Computed values

Within HSE06@PBE, Ga1 In3 Se4 (P3m1) is found to have a calculated minimum vertical band gap of 0.987 eV.
corundum-type Ga$_{2}$O$_{3}$ ([0001] axis strained by +2%, remaining dimensions unchanged) was studied in r2SCAN, where its calculated minimum vertical band gap equals 3.389 eV. Experimentally, unstrained Ga2O3 (α (corundum), R-3c) has a smallest direct gap of 5.3 eV.
ScGaO3 (Cm) was studied in PBEsol, where its calculated minimum vertical band gap equals 2.816 eV.
Ge3 Se3 Sn1 Te1 (Pm) was studied in HSE06@PBE, where its calculated minimum vertical band gap equals 0.841 eV.